Computed values

## Pd₆Ni₂AgSn₃ in C2/m
PBEsol results
average bond length from Ni to its 12 closest atoms: 2.771 Å
average bond length from Ag to its 12 closest atoms: 2.807 Å

## ScZr₄Se₈ in R3̄m
LDA results
density of states N(E) averaged over approximately E_F ± 0.4 eV: 0.432 states/eV per atom

## U₂CoPtSn in Pmc2₁
rVV10 results
remark: doubtful
mean atomic volume: 21.0 Å³/atom

## Cs2TeCl4Br2 in I4/mmm
PBEsol results
calculated bandgap: 2.16 eV

## LaPtAs in I41md, (110) surface, 5.9 Å film
HSE06 results
remark: doubtful: it includes the strain energy of another functional's geometry
specific surface energy: 0.95 J/m^2

## Cu2HgSnSe3S in Cm
HSE06 results
calculated bandgap: 0.52 eV

## ScV₄Ru₅ in P4/mmm, (101) face, t_film = 11.8 Å
HSE06 results
calculated bandgap: 0.00 eV

## RuIrO₄ in I4₁md, (110) face, t_film = 11.2 Å
HSEsol+SOC results
density of states N(E) averaged over approximately E_F ± 0.2 eV: 0.328 states/eV per atom

## SrRh₂Ga₂ in Cmme
r²SCAN results
a-axis lattice constant: 6.174 Å
b lattice parameter: 6.179 Å
c: 9.955 Å

## In2Al5As6Sb in Cm, neutral As vacancy (site 1 of 6), 42-atom cell
HSE06 results
remark: doubtful
net μ_spin per cell: 1 μ_B

## MoNiB₂, film, in (001) orientation,, slab thickness of about 13 Å, indexed in the ordered cell, Ni atoms nearest the surface replaced with Ir
HSE06 results
work function φ: 4.76 eV

## L12 TaCo₃ in Pm3̄m, Pt atom occupying a Ta lattice site, 1 out of 8
r²SCAN results
density of states N(E) averaged over approximately E_F ± 0.4 eV: 0.707 states/eV per atom
near-E_F spin polarization: -77.80 %
net μ_spin per cell: 18.94 μ_B
highest spin moment of any atom: 1.192 μ_B

## YLuO₃ in R3c
WC results
calculated E_g (direct): 4.281 eV

## Pd₇In₃ in C2/m
MACE-MPA-0 (machine-learned potential) results
remark: without LO-TO splitting
maximum zone-center phonon frequency (no LO-TO splitting): 181 cm^-1

## Cd₂Hg₂ZnSe₅ in I4̄m2, (100) face, t_film = 4.2 Å
r²SCAN results
VBM depth below vacuum: 5.62 eV

## HgCN2 in P21/c
optB88-vdW results
calculated widest gap in the density of states around E_F: 1.518 eV
calculated energy separation between the highest filled and lowest empty states: 1.518 eV

## HfPt₂Au in P4/mmm, (110) face, t_film = 7.3 Å
HSE06 results
density of states N(E) averaged over approximately E_F ± 0.2 eV: 0.343 states/eV per atom

## Fe₂PdNi in I4/mmm, Mn atom occupying a Fe lattice site, 1 out of 16
PBEsol results
a-axis lattice constant: 3.627 Å
c: 7.338 Å
average nearest-neighbor distance at the 12-coordinate dopant site: 2.594 Å
volume change per atom: 0.446 %

## Pd2CuIn4 in R-3m, (10-11) surface, 10.9 Å film
PBEsol results
specific surface energy: 0.81 J/m^2

## AuSb₄Te₇ in P3̄m1, Pb atom occupying a Sb lattice site (site 2 of 2), 1 out of 12
optB88-vdW results
remark: doubtful: it includes the strain energy of another functional's geometry
substitution energy E_sub: -0.45 eV

## Sc4PtAu3 in Pmmm, neutral Au vacancy (8-fold site), 32-atom cell, from the pure elements
BEEF-vdW results
remark: doubtful: it includes the strain energy of another functional's geometry
formation energy E_f: 1.77 eV

## HfRh₆Al₅ in Cmmm, (010) face, t_film = 6.3 Å
r2SCAN+SOC results
work function φ: 4.82 eV

## Co₂AgAl in P6̄m2
PBEsol results
density of states N(E) averaged over approximately E_F ± 0.2 eV: 1.192 states/eV per atom
average Fermi velocity: 2.188 10⁵ m/s
near-E_F spin polarization: -51.35 %
G_VRH: 61.40 GPa
polycrystalline Young's modulus (Hill): 160.7 GPa
stiffness matrix element C11: 236.4 GPa

## RbCaCl3 in R3c, neutral Ca vacancy, 40-atom cell, from the pure elements
PBEsol results
formation energy E_f: 9.76 eV

## NiSiSe in Pca2₁, (010) face, t_film = 11.4 Å
PBEsol results
calculated bandgap: 0.23 eV

## TiCoPtAl in R3m, neutral Ti monovacancy, 32-atom supercell
r²SCAN results
remark: doubtful: the moment doesn't fit the electron count, so bands are partly filled on this k-mesh
net μ_spin per cell: 0.961 μ_B
highest spin moment of any atom: 1.740 μ_B

## ScPt₂In, film, in (110) orientation,, about 7 Å thick, with aluminum in place of the outermost indium
PBEsol results
remark: doubtful
density of states N(E) averaged over approximately E_F ± 0.2 eV: 0.366 states/eV per atom

## YZr3N4 in Pm-3m
PBEsol results
density of states N(E) averaged over approximately E_F ± 0.4 eV: 0.292 states/eV per atom

## Mg₆CdZnS₈ in P4/mmm, neutral Cd-on-Mg antisite defect (site 1 of 3), 32-atom host supercell, chemical potentials taken from the elemental phases
HSE06 results
remark: doubtful: it includes the strain energy of another functional's geometry
formation energy E_f: 2.03 eV

## SrY₂S₃ in P3̄m1
r2SCAN+SOC results
remark: doubtful: it includes the strain energy of another functional's geometry
ΔH_f: -2.35 eV atom⁻¹

## Bi3GaS3TeSe2 in Pm
HSE06 results
remark: doubtful: it includes the strain energy of another functional's geometry
Bi₃GaS₃Te₃–Bi₃GaS₃Se₃ mixing energy (Pm endmembers as reference): 1.054 meV/atom

## ordered Sn₀.₅Ge₀.₅ in P4̄m2, As atom occupying a Ge lattice site (next to 2 Ge and 2 Sn), 1 out of 16
LDA results
remark: doubtful
substitution energy E_sub: 0.17 eV